Simulation summary

At the PBE level, ZnSiN2(11-20) surface in R3m (4.6 Å thick film) shows a surface energy σ of 1.27 J/m2.
At the PBEsol level, the (110) surface of Fe2CoPd in P4/mmm (3.8 Å film) shows a surface energy σ of 2.30 J/m2.